HSE06 hybrid DFT run on w-aluminum nitride, Fe interstitial defect, net charge: +1, number of unpaired electrons: 3 finished: distance from Fe to Al (the 4th to 6th nearest Al) = 2.44 Å, stretching force constant between Fe and Al (the 4th to 6th nearest Al) = 4.7 eV/Å²